DFT results

| Compound | System | Theory | Remark | Minimum segregation energy over all sites, relative to the most stable bulk Cu site (negative if bound) [eV] |
|---|---|---|---|---|
| N at the Σ3 (112)[1-10] symmetric tilt grain boundary in fcc Cu | 1.6 solute atoms per nm² | r2SCAN meta-GGA | this method missed its lab check | -0.39 |